First-principles data

Calculations on trigonal LaMgIrO$_{6}$ (space group P312) with DFT-r2SCAN yield an E$_{f}$ of -2.0 eV atom⁻¹. Calculations on hexagonal Ba$_{4}$Al$_{3}$Si$_{5}$ (space group P$\bar{6}$m2) with DFT-r2SCAN yield a CIELAB lightness of 65, an a* of 1, a b* value of -3 and a CIELAB chroma C* of 4. Calculations on orthorhombic Cu$_{7}$As (space group Pmmn) with r2SCAN+rVV10 yield an Im ε$_{inter}$ at ħω = 3 eV of 7.4 and an Im ε$_{inter}$ at ħω = 5 eV of 6.9. With r2SCAN+U+rVV10 shifted to the HSE06 gap, we obtain for trigonal MnThI$_{6}$ (space group P$\bar{3}$1m) a long-wavelength refractive index of 2.13, an ion-clamped dielectric constant of 4.56, a refractive index at 589 nm of 2.24, a long-wavelength birefringence of 0.088, a Δn at 589 nm of 0.106 and an Abbe number of 14. Calculations on Rh2TiAl (space group Fm-3m) with DFT-r2SCAN yield an Im ε$_{inter}$ at ħω = 3 eV of 25 and an Im ε$_{inter}$ at ħω = 5 eV of 12. With DFT-r2SCAN, we obtain for orthorhombic Y$_{7}$CoS$_{5}$ (space group Cmcm) an average QTAIM charge of Y of 1.57 e, an average QTAIM charge of Co of -2.54 e and an average QTAIM charge of S of -1.69 e. Calculations on rhombohedral Mn$_{3}$Fe$_{3}$Si$_{2}$ (space group R3m) with DFT-r2SCAN yield an average QTAIM charge of Mn of 0.31 e, an average QTAIM charge of Fe of 0.03 e and an average QTAIM charge of Si of -0.51 e. Calculations on trigonal Cs$_{2}$NaGaCl$_{6}$ (space group P$\bar{3}$m1) with r2SCAN+rVV10 yield an energy separation between the two highest valence bands of 0.01 eV. Calculations on tetragonal TiPdPt$_{2}$ (space group P4/mmm) with DFT-r2SCAN yield an average interband dielectric loss factor ε″ over the 800–2500 nm band of 29. Calculations on orthorhombic K$_{3}$B$_{5}$O$_{8}$(OH)$_{2}$ (space group Fdd2) with DFT-HSE06 yield a calculated smallest direct band-gap energy E$_{g}$,dir of 6.70 eV and a bandgap calculated with spin–orbit coupling (SOC) of 6.69 eV. With DFT-HSE06, we obtain for triclinic Tl$_{2}$CrUCl$_{8}$ (space group P$\bar{1}$) a calculated smallest direct band-gap energy E$_{g}$,dir of 2.52 eV. With r2SCAN+U+rVV10, we obtain for monoclinic KV$_{2}$Br$_{6}$ (space group C2/m) an elastic stiffness C11 of 45.6 GPa, an elastic stiffness C12 of 20.0 GPa, an elastic stiffness C13 of 14.9 GPa, an elastic stiffness C22 of 48.7 GPa, an elastic stiffness C23 of 14.3 GPa and an elastic stiffness C33 of 17.4 GPa. With r2SCAN+rVV10, we obtain for Hg3CdS4 (space group Pmn21) a Hg 5d electron count per atom (filled states) of 10, a VBM-referenced center of mass of the occupied Hg 5d partial DOS of -6.39 eV, a Cd 4d electron count per atom (filled states) of 10, a VBM-referenced center of mass of the occupied Cd 4d partial DOS of -8.02 eV, a S 3p electron count per atom (filled states) of 5.1 and a VBM-referenced center of mass of the occupied S 3p partial DOS of -2.58 eV. Calculations on monoclinic AgZnF$_{4}$ (space group P2$_{1}$/c) with DFT-r2SCAN yield an Ag 4d electron count per atom (filled states) of 9.3, a VBM-referenced center of mass of the occupied Ag 4d partial DOS of -2.29 eV, a Zn 3d electron count per atom (filled states) of 9.9, a VBM-referenced center of mass of the occupied Zn 3d partial DOS of -3.56 eV, a F 2p electron count per atom (filled states) of 5.7 and a VBM-referenced center of mass of the occupied F 2p partial DOS of -3.29 eV. Calculations on orthorhombic BiCdInS$_{4}$ (space group Imma) with r2SCAN+rVV10 yield a mean atomic volume of 25 Å³ per atom. With DFT-r2SCAN, we obtain for cubic BaRhIn (space group P2$_{1}$3) a DOS at E$_{F}$ of 0.54 per eV per atom.